First-principles data

GGA-PBEsol run on SnSi3 [#42], [100], [001] shear strain component = +3.6% finished: lowest Γ-point phonon frequency excluding acoustic modes (imaginary reported as negative) = 88.66 cm^-1
GGA-PBE run on La4Y2O9 [#146], biaxially strained by +1% in the (0001) plane, cell otherwise fixed finished: average electron effective mass = 1.13 m₀
HSE06@PBE run on PbCd2F6 [I4/mmm], +1.5% biaxial strain in the (001) plane finished: computed direct gap Eg,dir = 4.767 eV
r²SCAN run on Pb2SnSe3 [Fmmm] (remark: doubtful: it includes the strain energy of another functional's geometry) finished: energy relative to the P2/m ordering = 1.213 meV atom⁻¹
GGA-PBE run on FeSbAs [#31] finished: first-shell Fe bond distance (max.) = 2.587 Å
WC run on tetragonal zircon bismuth vanadium tetraoxide [#141], at 12 GPa finished: computed direct gap Eg,dir = 1.998 eV
MACE-MPA-0 (machine-learned potential) run on LiCdPO4 [#82] finished: lowest Γ-point phonon frequency excluding acoustic modes (imaginary reported as negative) = 131.5 cm^-1
LDA run on NbW3S8 [Pmm2] finished: near-Fermi-level density of states (DOS, window half-width ≈ 0.4 eV) = 0.268 states/eV per atom